Calculated properties

compound  case  functional  remark  result
bare (111)-oriented aluminum surface  surface Al atom (bonded to 9 Al, and to Co of the adsorbate; 0.1 Å above the adsorbate-free surface's top heavy atom) beside the adsorbed product of the step Co(C5H5)(CO)* → Co(C5H5)* + CO* (earlier: CoCp(CO)2 dissociates at its bond to CO), adsorbate coverage of 0.91 per nm²  RPBE ΔSCF on r2SCAN+rVV10 geometries  its lab check passed, but had no case like this; the product may have lower forms  Al 2p3/2 binding energy (referenced to the Fermi level, calibrated to one measured line) 72.79 eV; aluminum 2p3/2 core-electron binding energy shift (ΔCEBE) from the same level in the substrate 0.15 eV
clean amorphous Al2O3 surface  surface Al atom (bonded to 4 O; 2.4 Å below the adsorbate-free surface's top heavy atom) beside intact adsorbed BCl3, adsorbate coverage of 0.90 per nm²  PBEsol ΔSCF on r2SCAN+rVV10 geometries  its lab check passed, but had no case like this; one small patch, and a learned potential made the glass; its calibration, in a metal, may not carry over; at best metastable, as a reacted form is lower; a bond of the surface opens  Al 2p3/2 binding energy (referenced to the vacuum level of the adsorbate-free surface, calibrated to one measured line) 79.98 eV
bare Co(0001)  Al atom (in CH3Al; bonded to C, and to 3 Co of the surface) of reacted AlMeCl2 (split into CH3Al (on Co) and 2 × Cl (on Co)), coverage 1.19 per nm²  PBEsol ΔSCF on r2SCAN+rVV10 geometries  its lab check passed, but had no case like this; its calibration, in a metal, may not carry over; other products may be lower  Al 2p3/2 binding energy (referenced to the Fermi level, calibrated to one measured line) 72.53 eV
AlN(0001) surface with three F atoms per four surface Al atoms  surface Al atom (bonded to F and 3 N; 1.7 Å below the adsorbate-free surface's top heavy atom; one of 3 alike) beside intact adsorbed acetylacetone (enol), adsorbate coverage of 1.00 per nm²  HSE06 ΔSCF on r2SCAN+rVV10 geometries  its lab check passed, but had no case like this; the slab has an unscreened polarization field; the slab's own field lowers the top's lines by roughly 0.55 eV against the substrate's; its calibration, in a metal, may not carry over; a bond of the surface opens  Al 2p3/2 binding energy (referenced to the vacuum level of the adsorbate-free surface, calibrated to one measured line) 79.67 eV
monoclinic HfO2(001) hydroxylated to 7.6 bridged OH groups/nm²  Al atom (bonded to 3 Cl, and to O of the surface) of intact adsorbed AlCl3, adsorbate coverage of 0.95 per nm²  r2SCAN ΔSCF on r2SCAN+rVV10 geometries  its lab check passed, but had no case like this; its calibration, in a metal, may not carry over; at best metastable, as a reacted form is lower  Al 2p3/2 binding energy (referenced to the vacuum level of the adsorbate-free surface, calibrated to one measured line) 79.95 eV
bare β-Si3N4(0001)  Al atom (bonded to O and 2 C, and to N of the surface) of intact adsorbed AlMe2(OiPr), coverage 0.67 per nm²  r2SCAN ΔSCF on r2SCAN+rVV10 geometries  its lab check passed, but had no case like this; the surface is metastable, as it has a lower form; its calibration, in a metal, may not carry over; at best metastable, as a reacted form is lower  Al 2p3/2 binding energy (referenced to the vacuum level of the adsorbate-free surface, calibrated to one measured line) 80.86 eV
bare (111)-oriented copper surface  Al atom (bonded to 3 O, and to Cu of the surface) of intact adsorbed Al(OMe)3, adsorbate coverage of 1.14 per nm²  RPBE ΔSCF on r2SCAN+rVV10 geometries  its lab check passed, but had no case like this; its calibration, in a metal, may not carry over  Al 2p3/2 binding energy (referenced to the Fermi level, calibrated to one measured line) 72.99 eV
bare (110)-oriented tungsten surface  Al atom (bonded to 3 Cl, and to 3 W of the surface) of intact adsorbed AlCl3, adsorbate coverage of 0.88 per nm²  r2SCAN ΔSCF on r2SCAN+rVV10 geometries  its lab check passed, but had no case like this; its calibration, in a metal, may not carry over; at best metastable, as a reacted form is lower  Al 2p3/2 binding energy (referenced to the Fermi level, calibrated to one measured line) 73.82 eV
hydroxylated α-quartz SiO2(10-10) with 7.6 vicinal silanol groups per nm²  Al atom (bonded to 2 C and Cl, and to O of the surface) of intact adsorbed AlMe2Cl, adsorbate coverage of 0.76 per nm²  PBEsol ΔSCF on r2SCAN+rVV10 geometries  its lab check passed, but had no case like this; its calibration, in a metal, may not carry over  Al 2p3/2 binding energy (referenced to the vacuum level of the adsorbate-free surface, calibrated to one measured line) 78.91 eV
clean (100) surface of TiN  Al atom (in AlCl2; bonded to 2 Cl, and to N and Ti of the surface) of the adsorbed product of the step AlCl3 → AlCl2* + Cl*, adsorbate coverage of 0.86 per nm²  RPBE ΔSCF on r2SCAN+rVV10 geometries  its lab check passed, but had no case like this; its calibration, in a metal, may not carry over; the product may have lower forms  Al 2p3/2 binding energy (referenced to the Fermi level, calibrated to one measured line) 73.46 eV
La2O3(0001) (hexagonal, hydroxylated, 10.0 OH/nm²)  Al atom (in C3H8AlO2; bonded to 2 O, and to 2 O of the surface) of the adsorbed product of the step O-AlMe(OiPr)* + H2O → O-Al(OH)(OiPr)* + CH4 (earlier: AlMe2(OiPr) monomer binds at O-H and loses Me as CH4), adsorbate coverage of 0.83 per nm²  HSE06 ΔSCF on r2SCAN+rVV10 geometries  its lab check passed, but had no case like this; one of several forms of this termination; the surface is metastable, as it has a lower form; its calibration, in a metal, may not carry over; the product may have lower forms; a little less sure, as it converged slowly  Al 2p3/2 binding energy (referenced to the vacuum level of the adsorbate-free surface, calibrated to one measured line) 77.18 eV
hydroxylated (010) surface of β-Ga2O3 with OH densities of 5.8 nm⁻² (terminal) and 5.8 nm⁻² (bridging)  Al atom (in AlCl2; bonded to 2 Cl, and to 3 O of the surface) of the adsorbed product of the step O-H* + AlCl3 → O-AlCl2* + HCl, adsorbate coverage of 0.73 per nm²  PBEsol ΔSCF on r2SCAN+rVV10 geometries  its lab check passed, but had no case like this; its calibration, in a metal, may not carry over; the product may have lower forms  Al 2p3/2 binding energy (referenced to the vacuum level of the adsorbate-free surface, calibrated to one measured line) 79.54 eV